{"formula": "Ca2Pt3InGa4", "sg": "P-4m2, #115", "case": "neutral calcium antisite on the gallium site (CaGa) (site 2 of 3), 30 atoms per supercell, pure elements as reference", "xc": "PBEsol", "defect formation enthalpy ΔHf [eV]": 0.8}
{"formula": "HfTiNi2Cu2Ga2", "sg": "P-4m2, #115", "case": "neutral gallium antisite on the titanium site (GaTi), 32 atoms per supercell, pure elements as reference", "xc": "HSE06", "remark": "doubtful: it includes the strain energy of another functional's geometry", "defect formation enthalpy ΔHf [eV]": 1.4}
{"formula": "TaNbMoP3", "sg": "Cm, #8", "case": "neutral phosphorus vacancy (VP) (next to 3 Mo, 2 Nb and 1 Ta), 36 atoms per supercell, pure elements as reference", "xc": "r2SCAN", "defect formation enthalpy ΔHf [eV]": 3.8}
{"formula": "Au8Ge", "sg": "I4/mmm, #139", "case": "neutral germanium antisite on the gold site (GeAu) (next to 11 Au and 1 Ge), 27-atom simulation cell, Ge-rich chemical potentials", "xc": "r²SCAN+SOC", "remark": "doubtful: it includes the strain energy of another functional's geometry", "defect formation enthalpy ΔHf [eV]": 0.5}
{"formula": "NbWCrN3", "sg": "Cm, #8", "case": "neutral chromium antisite on the niobium site (CrNb), 24 atoms per supercell, pure elements as reference", "xc": "HSE06", "remark": "doubtful: it includes the strain energy of another functional's geometry", "defect formation enthalpy ΔHf [eV]": 2.2}
{"formula": "Ta2W2Mo3P7", "sg": "P3m1, #156", "case": "neutral tungsten antisite on the molybdenum site (WMo) (site 2 of 3), 56 atoms per supercell, pure elements as reference", "xc": "r2SCAN", "defect formation enthalpy ΔHf [eV]": 0.6}
{"formula": "Cr2RhN", "sg": "P-6m2", "case": "neutral Cr-on-Rh antisite, 36-atom cell, from the pure elements", "xc": "r2SCAN", "defect formation enthalpy ΔHf [eV]": 0.7}
{"formula": "Pd3InAs", "sg": "P1, #1", "case": "neutral indium vacancy (VIn) (site 1 of 2), 30 atoms per supercell, pure elements as reference", "xc": "r2SCAN", "defect formation enthalpy ΔHf [eV]": 1.9}
{"formula": "Ga7AlTe4Se4", "sg": "P3m1, #156", "case": "neutral gallium vacancy (VGa) (site 3 of 7), 48 atoms per supercell, pure elements as reference", "xc": "LDA", "remark": "doubtful: it includes the strain energy of another functional's geometry", "defect formation enthalpy ΔHf [eV]": 1.7}
{"formula": "KAs4O6Br", "sg": "P6/mmm, #191", "case": "neutral native bromine interstitial (Br_i), 36 atoms per supercell, pure elements as reference", "xc": "r2SCAN", "defect formation enthalpy ΔHf [eV]": 1.6}
{"formula": "ordered IrGa0.2Al0.8", "sg": "P4/mmm, #123", "case": "neutral gallium antisite on the aluminum site (GaAl) (site 2 of 2), 40 atoms per supercell, pure elements as reference", "xc": "PBEsol", "defect formation enthalpy ΔHf [eV]": 1.1}
{"formula": "Cu6NbO8", "sg": "Fm-3m, #225", "case": "neutral oxygen vacancy (VO), 30 atoms per supercell, pure elements as reference", "xc": "MACE-MPA-0 (machine-learned potential)", "defect formation enthalpy ΔHf [eV]": 1.8}
{"formula": "Pd4Au2Ag", "sg": "P1, #1", "case": "neutral palladium vacancy (VPd) (site 8 of 8), 28 atoms per supercell, pure elements as reference", "xc": "PBEsol", "defect formation enthalpy ΔHf [eV]": 1.4}
{"formula": "Fe3Al4", "sg": "C2/m", "case": "neutral Fe vacancy (next to 8 Al and 4 Fe), 42-atom cell, Al-rich", "xc": "MACE-MPA-0 (machine-learned potential)", "defect formation enthalpy ΔHf [eV]": 1.2}
{"formula": "MoSi", "sg": "P4/nmm, #129", "case": "neutral silicon vacancy (VSi), 32-atom simulation cell, Mo-rich chemical potentials", "xc": "PET-MAD-S 1.6 (machine-learned potential)", "defect formation enthalpy ΔHf [eV]": 1.9}
{"formula": "Pd2AuZn6", "sg": "P-62m, #189", "case": "neutral palladium vacancy (VPd), 27 atoms per supercell, pure elements as reference", "xc": "r2SCAN", "defect formation enthalpy ΔHf [eV]": 1.7}
{"formula": "PdAgTl2Cl6", "sg": "Fm-3m, #225", "case": "neutral thallium antisite on the silver site (TlAg), 40 atoms per supercell, pure elements as reference", "xc": "PET-OMat-S (machine-learned potential)", "defect formation enthalpy ΔHf [eV]": -0.5}
{"formula": "ZrTiSiGe", "sg": "Pm, #6", "case": "neutral zirconium antisite on the titanium site (ZrTi) (7-fold site), 32 atoms per supercell, pure elements as reference", "xc": "BEEF-vdW", "remark": "doubtful: it includes the strain energy of another functional's geometry", "defect formation enthalpy ΔHf [eV]": -0.3}
{"formula": "A-site-ordered perovskite AgCu3V4O12", "case": "neutral oxygen vacancy (Vac_O), 40 atoms per supercell, pure elements as reference", "xc": "r2SCAN", "remark": "doubtful: the cells may be in different spin or electronic states, so their differences needn't come from the stated change", "defect formation enthalpy ΔHf [eV]": 2.7}
{"formula": "La2YNi", "sg": "Pnma, #62", "case": "neutral lanthanum antisite on the yttrium site (LaY), 32 atoms per supercell, pure elements as reference", "xc": "PET-OMat-S (machine-learned potential)", "defect formation enthalpy ΔHf [eV]": 0.0}
{"formula": "Rh5Sn", "sg": "Cmmm, #65", "case": "neutral tin vacancy (VSn), 36-atom simulation cell, Rh-rich chemical potentials", "xc": "HSE06", "remark": "doubtful: it includes the strain energy of another functional's geometry", "defect formation enthalpy ΔHf [eV]": 2.7}
{"formula": "AuSn3Sb", "sg": "P1, #1", "case": "neutral interstitial oxygen atom (O_i), 30 atoms per supercell, pure elements as reference", "xc": "MACE-MPA-0 (machine-learned potential)", "defect formation enthalpy ΔHf [eV]": -1.8}
{"formula": "Be4CoAl", "sg": "F-43m", "case": "neutral Co vacancy, 48-atom cell, from the pure elements", "xc": "TM", "defect formation enthalpy ΔHf [eV]": 4.3}
{"formula": "Y3AlN", "sg": "Cmcm, #63", "case": "neutral yttrium vacancy (VY) (15-fold site), 30 atoms per supercell, pure elements as reference", "xc": "PBEsol", "defect formation enthalpy ΔHf [eV]": 3.0}
{"formula": "CaPdGa11", "sg": "P-1", "case": "neutral Ga vacancy (10-fold site), 26-atom cell, from the pure elements", "xc": "WC", "remark": "doubtful: it includes the strain energy of another functional's geometry", "defect formation enthalpy ΔHf [eV]": 0.0}
{"formula": "CaAuAl4Ge2", "sg": "R-3m", "case": "neutral Ge vacancy, 32-atom cell, from the pure elements", "xc": "SevenNet-0 (machine-learned potential)", "defect formation enthalpy ΔHf [eV]": 1.3}
{"formula": "RbScF2Cl2", "sg": "P4/mmm, #123", "case": "neutral rubidium vacancy (VRb), 24 atoms per supercell, pure elements as reference", "xc": "LDA", "remark": "doubtful: it includes the strain energy of another functional's geometry", "defect formation enthalpy ΔHf [eV]": 5.7}
{"formula": "LaTi2Ir2", "sg": "I4/mmm", "case": "neutral Ti vacancy, 25-atom cell, from the pure elements", "xc": "PBEsol", "defect formation enthalpy ΔHf [eV]": 3.1}
{"formula": "VPd12Ag3", "sg": "P4/mmm, #123", "case": "neutral silver vacancy (Vac_Ag) (site 2 of 2), 32 atoms per supercell, pure elements as reference", "xc": "r²SCAN+D3(BJ)-ATM", "defect formation enthalpy ΔHf [eV]": 1.6}
{"formula": "PtAu4Ag", "sg": "Cmmm", "case": "neutral Ag vacancy, 36-atom cell, from the pure elements", "xc": "PBEsol", "defect formation enthalpy ΔHf [eV]": 1.1}
{"formula": "Na2ScAgF6", "sg": "R3, #146", "case": "neutral sodium vacancy (VNa) (site 2 of 2), 30 atoms per supercell, pure elements as reference", "xc": "SevenNet-0 (machine-learned potential)", "remark": "doubtful", "defect formation enthalpy ΔHf [eV]": 4.2}
{"formula": "Mg2HgZn2Te5", "sg": "Imm2, #44", "case": "neutral zinc antisite on the magnesium site (ZnMg), 30 atoms per supercell, pure elements as reference", "xc": "HSE06", "defect formation enthalpy ΔHf [eV]": 0.9}